DFT results

- aqueous cleavage of the Al-O bond of Al(OH)2(H2O)-OSi(OH)3 (a cluster model of a silicate of Al) by acetic acid, plus 3 explicit H2O, etchant conc. 1 M, route beginning with attachment of the incoming group to the metal: ωB97M-V/C-PCM//B3LYP-D4 (remark: this method missed its lab check; includes the metal's uptake of water; the metal may hold too few waters; forms with a further bridge, which can be much lower, were left out) Gibbs energy of the reactant complex relative to the separated reactants (25 °C) -17.4 kJ/mol, Gibbs energy of the first transition state relative to the separated reactants (Al-O forms, 25 °C) -12.9 kJ/mol, Gibbs energy of the first intermediate relative to the separated reactants (with the bond whole and a new group other than water on the metal, 25 °C) -29.3 kJ/mol, Gibbs energy of the second transition state relative to the separated reactants (H transfer, 25 °C) -6.5 kJ/mol, Gibbs energy of the second intermediate relative to the separated reactants (with the bond whole and a new group other than water on the metal, 25 °C) -7.4 kJ/mol, Gibbs energy of the third transition state relative to the separated reactants (Al-O breaks, 25 °C) 10.8 kJ/mol
- dehydrated amorphous SiO2 with 1.4 free OH groups per nm² and strained, exposed Si atoms, reaction SiHCl3 → SiCl3* + H*, lateral cell area 1.45 nm², under 10 Pa of gas: transition-state theory on HSE06-D3(BJ)//r²SCAN+rVV10 (remark: r2SCAN+rVV10 missed its lab check on sticking probabilities; one patch of a glass that a learned potential made; the slab has a lower form) Arrhenius activation energy of the reaction from the adsorbed state (250 °C) 0.74 eV, log10 of the rate constant of the reaction from the adsorbed state in s⁻¹ (250 °C) 4.6, log10 of the reverse rate constant in s⁻¹ (250 °C) -3.6, log10 of the forward rate per site in s⁻¹, ignoring the reverse reaction (250 °C) -1.3
- bare RuAl(110), Cl atom (bonded to Si; one of 2 alike) of intact adsorbed SiCl4, coverage 1.00 per nm²: r²SCAN on r²SCAN+rVV10 geometries (remark: at best metastable, as a reacted form is lower; a charge-transfer final state, so the main line may lie higher) Bader charge of Cl (with the core hole, counting its charge) -0.12 e, adsorbate's gain of Bader electrons with the core hole (which overstates the charge transfer) 0.75
- CoCl2(10-14), reaction Co(C2H5)* + Cl* → Co vacancy + CoCl(C2H5)(g) at a top Co atom (originally bonded to 5 Cl), 1.49 nm² cell: rev-vdW-DF2//r²SCAN+rVV10 (remark: not checked against measurements; another spin state is close in energy; its electronic state is in doubt) desorption energy of the etch product 2.63 eV
- polar orthorhombic (Pca21) HfO2 with La on 6.25% of the cation sites and W on 3.12% of the cation sites, stress-free, one quasi-random Hf29La2WO64 cell: r²SCAN+rVV10 (remark: not checked against measurements) lattice constant a 5.263 Å, lattice constant b 5.062 Å, lattice constant c 5.082 Å
- neutral Tc atom interacting with a neutral Ba atom in vacuum, lowest-energy spin-unrestricted solution found: scalar-relativistic Hartree-Fock (remark: unlike r2SCAN's) net number of unpaired spins (0.6 Å apart) 5, net number of unpaired spins (1.8 Å apart) 3, net number of unpaired spins (2 Å apart) 3
- NiAl in Pm-3m, stretched along [111] with all other stress components relaxed to a constant 2 GPa hydrostatic tension, stress and strain in excess of their hydrostatic values: RPBE (remark: past the first instability in r2SCAN) true tensile stress (at 12.5% tensile strain) 17.1 GPa, true tensile stress (at 15% tensile strain) 17.9 GPa, true tensile stress (at 17.5% tensile strain) 18.3 GPa, true tensile stress (at 20% tensile strain) 18.6 GPa, true tensile stress (at 22.5% tensile strain) 18.7 GPa, true tensile stress (at 25% tensile strain) 18.7 GPa
- aqueous-phase Si–N bond breaking by HF in silicon nitride modeled by the Si(NH2)2F-NHSiH3 cluster, 1 M etchant, 3 more waters treated explicitly, associative channel: r²SCAN-D4/SMD//B3LYP-D4 (remark: this method missed its lab check; the change with temperature is unreliable; probably overstates the barrier, as another protonated group would leave first; another path, with a much lower barrier, may be taken instead; ωB97M-V's Si-N barriers are far below those from measured etch rates) log10 of the Eyring rate per bond in s⁻¹ (80 °C, 1 mol/L of etchant) 4.9